We ran r2SCAN on r2SCAN+rVV10 geometries on a surface Zr atom (bonded to 6 O, and to O of the adsorbate; 1.3 Å below the adsorbate-free surface's top heavy atom) beside intact adsorbed CF3COOH on clean (1̄11)-oriented monoclinic ZrO₂ surface (coverage 0.75 × 10¹⁴ cm⁻²) (remark: at best metastable, as a reacted form is lower; a bond of the surface opens) and found that its Bader atomic charge q(Zr) in the electronic ground state is 2.65 e and its Bader charge of Zr with the core hole (hole charge included) is 2.71 e.

We ran DFT-r2SCAN on Zr on W's site in amorphous W64B20N16 (mean over sites) (remark: a learned potential made the glass) and found that its electrons lost by Zr according to Bader charge analysis is 1.57 e, its volume enclosed by the zero-flux surfaces around Zr is 12.0 Å³, its local moment on the Zr atom is 0 μ_B and its d_NN of Zr is 2.16 Å.

We ran DFT-r2SCAN on Zrᵢ migration in N6 Ta5 [P6₃/mcm, hexagonal] and found that its Bader atomic charge of zirconium in the transition-state configuration is 1.88 e, its Zr magnetic moment at the saddle point is 0 μ_B, its saddle-point relaxation volume is 20.2 Å³ and its closest Zr-N contact in the saddle-point configuration is 1.99 Å.

When an extra Zr atom in amorphous InGaZnO4 (charge +4, mean over cells' lowest sites) is calculated with DFT-r2SCAN (remark: a learned potential made the glass), the electrons lost by Zr according to Bader charge analysis is 2.69 e and the net spin magnetization is 0.0 μ_B.

We ran r2SCAN+rVV10 on lone zirconium adatom on suspended monolayer 1H-WS₂ with one oxygen dopant replacing an S atom of the upper face (relaxed adsorption geometry, approach from above) and found that its electrons lost by Zr according to Bader charge analysis is 1.51 e, its Hirshfeld atomic spin moment, Zr is 1.00 μ_B, its net spin magnetization is 2 μ_B, its nearest-neighbour Zr–O distance is 1.93 Å, its nearest-neighbour Zr–S distance is 2.54 Å and its nearest-neighbour Zr–W distance is 2.74 Å.

We ran DFT-r2SCAN on an extra Zr atom in hydrogenated amorphous silicon carbonitride (SiCN:H) with 39% H (charge +3, mean over cells' lowest sites) (remark: the glass is a bond-switching model) and found that its electrons lost by Zr according to Bader charge analysis is 1.99 e and its net spin magnetization is 1 μ_B.